Task: estimate the r2SCAN result for chalcopyrite CuBSe2 (102) (top layer Se, then Cu2B2Se2).
Answer: surface LUMO depth below the bulk conduction band minimum 0.76 eV and half the trace of the surface stress tensor (tensile positive) 0.3 N/m

Task: estimate the r2SCAN result for CuAu-ordered GaAlAs2 (112) (space group P-4m2) (top layer GaAlAs2, then GaAlAs2).
Answer: surface LUMO depth below the bulk conduction band minimum 0.18 eV and half the trace of the surface stress tensor (tensile positive) 0.6 N/m

Task: estimate the r2SCAN result for MgGeAs2 (110) (space group I-42d) (top layer As, then MgGe).
Answer: surface LUMO depth below the bulk conduction band minimum 0.33 eV and half the trace of the surface stress tensor (tensile positive) 0.7 N/m

Q: What does r2SCAN give for orthorhombic perovskite CuSeO3 (001) (top layer O, then 2 O)?
A: The surface LUMO depth below the bulk conduction band minimum is 0.11 eV and the half the trace of the surface stress tensor (tensile positive) is 0.0 N/m.

Q: What does r2SCAN give for the (10-11) surface of MgBe2N2 (space group P-3m1) (ending in Be over N)?
A: The surface LUMO depth below the bulk conduction band minimum is 1.66 eV and the half the trace of the surface stress tensor (tensile positive) is 3.0 N/m.

Q: What does r²SCAN+rVV10 give for the (001) surface of KMnAs (space group P4/nmm) (ending in K over As) (remark: The ionisation energy lies outside the usual range, so it may be wrong)?
A: The surface LUMO depth below the bulk conduction band minimum is 0.81 eV and the half the trace of the surface stress tensor (tensile positive) is 0.5 N/m.

Q: What does r²SCAN+U give for FeO (10-1) (space group C2/c) (top layer FeO, then FeO)?
A: The surface LUMO depth below the bulk conduction band minimum is 0.10 eV and the half the trace of the surface stress tensor (tensile positive) is 2.4 N/m.

Q: What does r²SCAN+rVV10 give for HgCN2 (011) (space group P21/c) (top layer Hg, then N, C and N)?
A: The surface LUMO depth below the bulk conduction band minimum is 0.14 eV and the half the trace of the surface stress tensor (tensile positive) is -0.2 N/m.

Q: What does r2SCAN give for Na2LiGaAs2 (130) (space group Cmce) (top layer Na, then As, Na, LiGa, As, Na and As)?
A: The surface LUMO depth below the bulk conduction band minimum is 0.17 eV and the half the trace of the surface stress tensor (tensile positive) is 0.2 N/m.

Task: estimate the r2SCAN result for TlH2PO4 (10-2) (space group P21/c) (top layer half a layer of Tl2H, then O).
Answer: surface LUMO depth below the bulk conduction band minimum 0.50 eV and half the trace of the surface stress tensor (tensile positive) -0.1 N/m

Q: What does r2SCAN give for the (110) surface of CuB4O7 (space group Cmcm) (ending in BO over 3 O)?
A: The surface LUMO depth below the bulk conduction band minimum is 0.39 eV and the half the trace of the surface stress tensor (tensile positive) is 1.0 N/m.

Task: estimate the r2SCAN result for Al4SnO7 (100) (space group Pmn21) (top layer half a layer of SnO, then AlO).
Answer: surface LUMO depth below the bulk conduction band minimum 0.29 eV and half the trace of the surface stress tensor (tensile positive) -0.4 N/m

Q: What does r²SCAN+U give for the (001) surface of MnSO4 (space group Cmcm) (ending in half a plane of Mn over O)?
A: The surface LUMO depth below the bulk conduction band minimum is 1.38 eV and the half the trace of the surface stress tensor (tensile positive) is -0.3 N/m.

Q: What does r2SCAN give for the (131) surface of Mg6SeS5 (space group C2/m) (ending in Mg6SeS5 over Mg6SeS5)?
A: The surface LUMO depth below the bulk conduction band minimum is 0.14 eV and the half the trace of the surface stress tensor (tensile positive) is 1.7 N/m.

Task: estimate the r2SCAN result for BaSm2PtO5 (100) (space group P4/mbm) (top layer Sm, then 2 O) (remark: The ionisation energy lies outside the usual range, so it may be wrong; 4f levels left out).
Answer: surface LUMO depth below the bulk conduction band minimum 2.28 eV and half the trace of the surface stress tensor (tensile positive) 0.4 N/m

Task: estimate the r²SCAN+U result for BaNi3V2O8(OH)2 (01-12) (space group R-3m) (top layer H, then half a layer of Ni and O).
Answer: surface LUMO depth below the bulk conduction band minimum 0.52 eV and half the trace of the surface stress tensor (tensile positive) 0.4 N/m

Q: What does r²SCAN+U give for CaVO2 (21-34) (space group R-3m) (top layer CaVO2, then CaVO2)?
A: The surface LUMO depth below the bulk conduction band minimum is 1.69 eV and the half the trace of the surface stress tensor (tensile positive) is 1.2 N/m.

Task: estimate the r2SCAN result for SiO2 (10-11) (space group P6222) (top layer O, then Si).
Answer: surface LUMO depth below the bulk conduction band minimum 0.48 eV and half the trace of the surface stress tensor (tensile positive) 2.2 N/m

Q: What does r2SCAN give for BaZn3(BO3)2F2 (0001) (space group P-3) (top layer half a layer of Ba, then F)?
A: The surface LUMO depth below the bulk conduction band minimum is 0.16 eV and the half the trace of the surface stress tensor (tensile positive) is -0.3 N/m.

Q: What does r2SCAN give for Y4C7 (001) (space group P21/c) (top layer Y, then 2 C)?
A: The surface LUMO depth below the bulk conduction band minimum is 0.37 eV and the half the trace of the surface stress tensor (tensile positive) is -0.7 N/m.

Task: estimate the r2SCAN result for the (110) surface of BaGd2O4 (space group Fd-3m) (ending in half a plane of Gd over O).
Answer: surface LUMO depth below the bulk conduction band minimum 1.87 eV and half the trace of the surface stress tensor (tensile positive) -0.3 N/m

Task: estimate the r2SCAN result for Be2Sn2As3P (001) (space group C2) (top layer half a layer of P, then Be).
Answer: surface LUMO depth below the bulk conduction band minimum 0.23 eV and half the trace of the surface stress tensor (tensile positive) 0.7 N/m

Q: What does r2SCAN give for AlTa2O6 (001) (space group P42/mnm) (top layer half a layer of AlO2, then TaO2)?
A: The surface LUMO depth below the bulk conduction band minimum is 0.21 eV and the half the trace of the surface stress tensor (tensile positive) is -0.4 N/m.

Q: What does r2SCAN give for MgP4 (001) (space group P21/c) (top layer half a layer of Mg, then P)?
A: The surface LUMO depth below the bulk conduction band minimum is 0.44 eV and the half the trace of the surface stress tensor (tensile positive) is -0.1 N/m.

Q: What does r2SCAN give for CuCrS2 (11-20) (space group R3m) (top layer CuCrS2, then CuCrS2)?
A: The surface LUMO depth below the bulk conduction band minimum is 0.31 eV and the half the trace of the surface stress tensor (tensile positive) is 0.2 N/m.

Task: estimate the r²SCAN+rVV10 result for C10H18Cu2N4O10 (100) (space group P-1) (top layer H (out of CuH2C), then H (out of HO2), N (out of NH), H (out of NH), 2 O (out of HO2), CuHC (out of CuH2C) and H).
Answer: surface LUMO depth below the bulk conduction band minimum 0.34 eV and half the trace of the surface stress tensor (tensile positive) 0.5 N/m

Task: estimate the r2SCAN result for YIn(BO3)2 (0001) (space group R-3) (top layer half a layer of In, then BO3).
Answer: surface LUMO depth below the bulk conduction band minimum 1.09 eV and half the trace of the surface stress tensor (tensile positive) -2.9 N/m

Q: What does r2SCAN give for Ca4TiN4 (101) (space group P-1) (top layer Ca, then CaN)?
A: The surface LUMO depth below the bulk conduction band minimum is 1.14 eV and the half the trace of the surface stress tensor (tensile positive) is 0.8 N/m.

Task: estimate the r2SCAN result for BiZrO4 (001) (space group P-1) (top layer O, then BiO).
Answer: surface LUMO depth below the bulk conduction band minimum 0.40 eV and half the trace of the surface stress tensor (tensile positive) -0.1 N/m

Q: What does r2SCAN give for Ba2P2TeO9 (001) (space group P-1) (top layer Te, then O)?
A: The surface LUMO depth below the bulk conduction band minimum is 0.59 eV and the half the trace of the surface stress tensor (tensile positive) is -0.3 N/m.

Task: estimate the r2SCAN result for beta-SnB4O7 (110) (top layer O, then Sn).
Answer: surface LUMO depth below the bulk conduction band minimum 0.33 eV and half the trace of the surface stress tensor (tensile positive) 0.4 N/m

Q: What does r2SCAN give for BaLa2PdO5 (101) (space group P4/mbm) (top layer La, then 2 O)?
A: The surface LUMO depth below the bulk conduction band minimum is 1.51 eV and the half the trace of the surface stress tensor (tensile positive) is 0.9 N/m.